compound; space group; system; functional; remark; EA [eV]; experiment
MgIn2F4; C2/c; (110) facet, In-terminated, with F beneath, from the bulk band edges; HSE06; -; 2.43; -
CuRhSnS4; Imma; (011) facet, terminated by half a plane of Sn, with Cu beneath, from the bulk band edges; r²SCAN; -; 4.34; -
Ba7B4S13; C2/c; (010) facet, S-terminated, with 2 S beneath, from the bulk band edges; HSE06; -; 2.00; -
BeGeSb2; I-42d; (101) facet, terminated by half a plane of Sb, with Be beneath, from the bulk band edges; r2SCAN+rVV10; -; 4.16; -
PdGeF6; R-3; (0001) surface, ending in half a plane of Pd over 3 F, from the bulk band edges; HSE06; -; 5.70; -
AgHg2AlTe4; I-42m; (110) surface, ending in AgAlTe2 over Te, from the bulk band edges; HSE06; -; 4.50; -
C12H22CaO14; C2; (201) surface, ending in H (out of HO) over O, HO (out of H3O), H2C2, 2 H (out of H3O), HC2, O (out of HO) and O, from the bulk band edges; r2SCAN+rVV10; -; 2.34; -
ordered In0.5Al0.5Sb; I-42d; (101) facet, terminated by half a plane of Sb, with In beneath, from the bulk band edges; HSE06; -; 3.51; -
KTb2CuS4; Cmcm; (011) facet, S-terminated, with K and Tb beneath, from the bulk band edges; HSE06; 4f levels left out; 2.80; -
DyAl3Cl12; P3112; (10-10) surface, ending in 2 Cl over 2 Al, 4 Cl, 2 Cl, Dy (out of DyCl2) and 4 Cl, from the bulk band edges; HSE06; 4f levels left out; 3.80; -
Ca2ScMoO6; P2_1/c; (001) facet, Ca2O2-terminated, with 2 O beneath, from the bulk band edges; HSE06; -; 1.97; -
Y2AgCuO4; P-6m2; (10-10) surface, ending in CuO2 over 2 Y, from the bulk band edges; r²SCAN; -; 2.62; -
K2Sn(NH2)6; R-3; (10-11) surface, ending in H over NH2, from the bulk band edges; r²SCAN; -; 1.67; -
scheelite-type GdVO4; -; (001) facet, terminated by 2 O, with GdV beneath, from the bulk band edges; r²SCAN; -; 4.24; -
Ba2H3Br; P-3m1; (10-10) facet, terminated by half a plane of HBr, with BaH beneath, from the bulk band edges; r²SCAN; -; 1.81; -
WO3; P2_12_12_1; (010) facet, terminated by half a plane of WO, with O beneath, from the bulk band edges; r²SCAN; -; 6.54; WO3 (P21/c): electron affinity 6.4 eV
tetragonal inverse spinel Mg2SnO4; -; (001) facet, terminated by half a plane of Mg, with MgSnO4 beneath, from the bulk band edges; HSE06; -; 2.53; -
Fe(BF4)2; C2/m; (110) facet, F-terminated, with F and B beneath, from the bulk band edges; HSE06; -; 3.89; -
hexagonal Y2O2S; -; (0001) facet, O-terminated, with Y beneath, from the bulk band edges; HSE06; -; 1.80; -
Tl3NbSe4; I-43m; (111) facet, terminated by 3 Se, with Tl3Nb and 3 Se beneath, from the bulk band edges; HSE06; -; 3.64; -
BaSr2AlO4F; I4/mcm; (100) surface, ending in Sr over 2 O, from the bulk band edges; HSE06; -; -1.25; -
LaYO3; Ibca; (111) surface, ending in 2 O over O, from the bulk band edges; r²SCAN; -; 1.29; -
Ba3Sc2WO9; P-3m1; (01-11) facet, Sc2WO6-terminated, with O beneath, from the bulk band edges; r²SCAN; -; 3.07; -
RuIn3; P4_2/mnm; (001) facet, terminated by half a plane of In, with RuIn beneath, from the bulk band edges; HSE06; -; 3.89; -